{"compound": "Ba1 Ga3 Pt1", "space_group": "C2/c, #15", "system": "Cd dopant on a Ga site (5-fold site), 1 in every 18 substituted", "method": "r2SCAN+SOC", "average DOS within approximately ±0.4 eV of the Fermi level [states/eV per atom]": 0.441}
{"compound": "Pt5SSe5Te4", "space_group": "P3m1", "system": "P substituting for Se (site 2 of 5), 1 in 15", "method": "r2SCAN+rVV10", "average DOS within approximately ±0.4 eV of the Fermi level [states/eV per atom]": 0.273}
{"compound": "Ag2 Al7 Ca2 La1", "space_group": "R-3m, #166", "method": "hybrid DFT (HSE06)", "remark": "doubtful: it includes the strain energy of another functional's geometry", "enthalpy of formation [eV/atom]": -0.4}
{"compound": "TaS2H", "space_group": "R3m", "system": "P substituting for S (site 1 of 2), 1 in 14", "method": "mBEEF", "remark": "doubtful: it includes the strain energy of another functional's geometry", "substitution energy E_sub [eV]": 2.6}
{"compound": "As1 Ga2 In4 Sb5", "space_group": "P3m1, #156", "system": "neutral antisite Ga on the Sb sublattice (site 4 of 5), periodic cell with 36 atoms", "method": "hybrid DFT (HSE06)", "remark": "doubtful", "calculated maximum gap around the Fermi energy [eV]": 0.222, "calculated energy separation between the highest filled and lowest empty states [eV]": 0.000}
{"compound": "ordered Sn0.25Si0.75", "space_group": "P3m1, #156", "method": "DFT (r2SCAN)", "a-axis length [angstrom]": 4.026, "cell length c [angstrom]": 20.07}
{"compound": "Ag1 Au1 Sc1", "space_group": "I4mm, #107", "method": "PET-OMat-S (machine-learned potential)", "enthalpy of formation [eV/atom]": -0.6}
{"compound": "Ag4 O4 S1 Te1", "space_group": "P2_13, #198", "system": "Cu dopant on an Ag site (3-fold site), 1 in every 16 substituted", "method": "DFT (r2SCAN)", "calculated maximum gap around the Fermi energy [eV]": 0.703, "calculated energy separation between the highest filled and lowest empty states [eV]": 0.703}
{"compound": "S6 Se1 Zn7", "space_group": "Cm, #8", "system": "neutral native S interstitial, 28-atom host supercell, chemical potentials taken from the elemental phases", "method": "r2SCAN+SOC", "remark": "doubtful: it includes the strain energy of another functional's geometry", "defect formation enthalpy ΔHf [eV]": 2.3}
{"compound": "C1 Fe2 Ge2 Sc1 Y1", "space_group": "Cm, #8", "system": "neutral native Y interstitial, periodic cell with 28 atoms", "method": "r2SCAN+rVV10", "average DOS within approximately ±0.4 eV of the Fermi level [states/eV per atom]": 0.527}
{"compound": "Ge4 Ir1 La2 Ni3", "space_group": "P-4m2, #115", "method": "DFT (r2SCAN)", "average DOS within approximately ±0.4 eV of the Fermi level [states/eV per atom]": 0.494, "spin polarization near the Fermi level [%]": 3.31, "largest atomic spin magnetic moment [Bohr magnetons]": 0.414}
{"compound": "Cu1 Ga1 N2 Ti4", "space_group": "P-6m2, #187", "method": "DFT (r2SCAN)", "average DOS within approximately ±0.2 eV of the Fermi level [states/eV per atom]": 0.508}